Formula; Symmetry; Method; Calculated E_g^dir [eV]
Na2Se3; Cmc21; HSE06; 1.44